## amorphous Al2O3 bearing 7.2 fluorine atoms per square nanometer, F atom (bonded to Al of the surface) of reacted CF2 (split into CF (on Al and O) and F (on Al)), coverage 0.90 per nm²
r²SCAN ΔSCF on r²SCAN+rVV10 geometries results
remark: its lab check passed, but had no case like this; one small patch, and a learned potential made the glass; the surface is metastable, as it has a lower form; other products may be lower
F 1s binding energy (referenced to the vacuum level of the adsorbate-free surface, calibrated to one measured line): 691.56 eV

## amorphous HfO2 bearing 6.7 fluorine atoms per square nanometer, surface F atom (bonded to Hf; accepting an H bond from O; 0.7 Å below the adsorbate-free surface's top heavy atom; one of 2 alike) beside intact adsorbed HCOOH, coverage 0.84 per nm²
PBEsol ΔSCF on r²SCAN+rVV10 geometries results
remark: its lab check passed, but had no case like this; one small patch, and a learned potential made the glass; the surface is metastable, as it has a lower form; at best metastable, as a reacted form is lower; a bond of the surface opens
F 1s binding energy (referenced to the vacuum level of the adsorbate-free surface, calibrated to one measured line): 690.44 eV